DFT results

At the r²SCAN+rVV10 level, lithium iron nitride (Li5Fe2N4) in C2 shows a largest local moment of 3.12 μB, a μ_0M_s of 0.11 T, an unsigned degree of spin polarisation at EF of 88 % and a min(E_non-FM) − EFM of -550 meV per magnetic atom.

At the r2SCAN level, rubidium sodium ytterbium fluoride (Rb2NaYbF6) in Fm-3m (remark: the magnetic order is undecided) shows a largest local moment of 0.96 μB, a μ_0M_s of 0.07 T and a min(E_non-FM) − EFM of 0.0 meV per magnetic atom.

According to r²SCAN+U, lithium manganese tungsten chloride (LiMnWCl6) in P312 has a largest local moment of 4.52 μB, a μ_0M_s of 0.12 T and a min(E_non-FM) − EFM of -27 meV per magnetic atom.

At the r2SCAN level, manganese iron chromium oxide (Mn2FeCrO6) in R3 shows a largest local moment of 3.67 μB, a μ_0M_s of 0.71 T and a min(E_non-FM) − EFM of -157 meV per magnetic atom.

At the r²SCAN+rVV10 level, Eu3AsBr3 in Pm-3m shows a largest local moment of 6.86 μB, a μ_0M_s of 1.09 T, an unsigned degree of spin polarisation at EF of 100 % and a min(E_non-FM) − EFM of 16 meV per magnetic atom.

According to r2SCAN, BaSrFe4O8 in P-31m has a largest local moment of 3.47 μB, a μ_0M_s of 0.00 T and a min(E_non-FM) − EFM of -460 meV per magnetic atom.

According to r²SCAN+U, CoZrCl5F in P1 (remark: the magnetic order is undecided) has a largest local moment of 2.61 μB, a μ_0M_s of 0.17 T and a min(E_non-FM) − EFM of 0.0 meV per magnetic atom.

According to r2SCAN, rubidium palladium chromium sulfide (Rb2PdCr9S16) in P1 has a largest local moment of 2.74 μB, a μ_0M_s of 0.00 T and a min(E_non-FM) − EFM of -4 meV per magnetic atom.

According to r²SCAN+rVV10, tungsten chloride (WCl3) in R-3 has a largest local moment of 1.47 μB, a μ_0M_s of 0.00 T and a min(E_non-FM) − EFM of -206 meV per magnetic atom.

At the r²SCAN+U level, ZnCo(SeO3)2 in P21 shows a largest local moment of 2.50 μB, a μ_0M_s of 0.00 T and a min(E_non-FM) − EFM of -10 meV per magnetic atom.

According to r²SCAN+rVV10, EuBi3O4Cl3 in I4mm (remark: the magnetic order is undecided) has a largest local moment of 6.47 μB, a μ_0M_s of 0.38 T, an unsigned degree of spin polarisation at EF of 86 % and a min(E_non-FM) − EFM of 0.0 meV per magnetic atom.

According to r2SCAN, Gd2Ni3B6 in Cmmm has a largest local moment of 6.99 μB, a μ_0M_s of 1.48 T, an unsigned degree of spin polarisation at EF of 31 % and a min(E_non-FM) − EFM of 12 meV per magnetic atom.

At the PBE level, CrTiOCl7 in Fmm2 shows a largest local moment of 1.63 μB, a μ_0M_s of 0.03 T and a min(E_non-FM) − EFM of 0.0 meV per magnetic atom.

According to r²SCAN+U, MnHPO3 in R-3 has a largest local moment of 4.26 μB, a μ_0M_s of 0.00 T and a min(E_non-FM) − EFM of -71 meV per magnetic atom.

According to r2SCAN, cesium chromium telluride (CsCrTe2) in I-4m2 (remark: the magnetic order is undecided) has a largest local moment of 3.33 μB, a μ_0M_s of 0.23 T, an unsigned degree of spin polarisation at EF of 100 % and a min(E_non-FM) − EFM of 3 meV per magnetic atom.

According to r2SCAN, intermetallic YMnCo4 in P63mc has a largest local moment of 3.94 μB, a μ_0M_s of 1.43 T, an unsigned degree of spin polarisation at EF of 71 % and a min(E_non-FM) − EFM of 115 meV per magnetic atom.

According to r²SCAN+U, CuTiCl6 in P-421m (remark: the magnetic order is undecided) has a largest local moment of 0.58 μB, a μ_0M_s of 0.05 T, an unsigned degree of spin polarisation at EF of 100 % and a min(E_non-FM) − EFM of 0.0 meV per magnetic atom.

At the r2SCAN level, zinc manganese oxide (ZnMnO2) in R-3m shows a largest local moment of 4.18 μB, a μ_0M_s of 0.00 T and a min(E_non-FM) − EFM of -55 meV per magnetic atom.

According to r2SCAN, intermetallic NbMnBe in Cmcm has a largest local moment of 2.68 μB, a μ_0M_s of 0.00 T, an unsigned degree of spin polarisation at EF of 0.0 % and a min(E_non-FM) − EFM of -225 meV per magnetic atom.

According to PBE, chromium iron carbide (CrFe5C2) in P21/m has a largest local moment of 1.86 μB, a μ_0M_s of 1.11 T, an unsigned degree of spin polarisation at EF of 16 % and a min(E_non-FM) − EFM of 38 meV per magnetic atom.

At the r2SCAN level, intermetallic Mn2IrPt in P4/mmm shows a largest local moment of 3.77 μB and a min(E_non-FM) − EFM of -153.9 meV per magnetic atom.

At the r²SCAN+U level, sodium tungsten technetium oxide (Na2WTcO6) in P21/c shows a largest local moment of 1.50 μB, a μ_0M_s of 0.00 T and a min(E_non-FM) − EFM of -148 meV per magnetic atom.

At the r²SCANh level, lithium cobalt iron sulfide (LiCo2FeS4) in C2 shows a largest local moment of 3.63 μB and a μ_0M_s of 0.00 T.

According to r2SCAN, rubidium manganese oxide (RbMn3O6) in Cm has a largest local moment of 3.16 μB, a μ_0M_s of 0.00 T and a min(E_non-FM) − EFM of -42 meV per magnetic atom.

As measured, La0.5Ca0.5MnO3 (alloy, Pnma) has an ordered moment of 3.83 μB (for Mn, 100 K, arrested ferromagnetic phase, cooled in 7 T, warmed in 3 T, neutron diffraction). According to r2SCAN, calcium lanthanum manganese oxide (CaLaMn2O6) in P21/m has a largest local moment of 2.98 μB, a μ_0M_s of 0.73 T, an unsigned degree of spin polarisation at EF of 100 % and a min(E_non-FM) − EFM of 20 meV per magnetic atom.

According to PBE, Ti4Fe2SiP2 in Amm2 has a largest local moment of 1.21 μB, a μ_0M_s of 0.00 T, an unsigned degree of spin polarisation at EF of 0.0 % and a min(E_non-FM) − EFM of -22 meV per magnetic atom.

At the r²SCAN+U level, iron molybdenum oxide (FeMoO4) in I41md shows a largest local moment of 3.97 μB, a μ_0M_s of 0.00 T and a min(E_non-FM) − EFM of -105 meV per magnetic atom.

According to r2SCAN, GdPt2BeSi in I4mm has a largest local moment of 7.16 μB, a μ_0M_s of 0.00 T, an unsigned degree of spin polarisation at EF of 0.0 % and a min(E_non-FM) − EFM of -41 meV per magnetic atom.

According to r2SCAN, iron beryllium phosphide (Fe5Be2P) in I4/mcm has a largest local moment of 2.64 μB, a μ_0M_s of 1.70 T, an unsigned degree of spin polarisation at EF of 34 % and a min(E_non-FM) − EFM of 96 meV per magnetic atom.

According to r²SCAN+U+rVV10, SrMoO3 in P21/m has a largest local moment of 1.03 μB, a μ_0M_s of 0.00 T and a min(E_non-FM) − EFM of -105 meV per magnetic atom.

At the r²SCAN+U level, Cr3F8 in P-1 shows a largest local moment of 3.05 μB, a μ_0M_s of 0.33 T and a min(E_non-FM) − EFM of -2 meV per magnetic atom.

At the r2SCAN level, Mn2Fe3Co in P4mm shows a largest local moment of 3.25 μB, a μ_0M_s of 0.00 T, an unsigned degree of spin polarisation at EF of 0.0 % and a min(E_non-FM) − EFM of -86 meV per magnetic atom.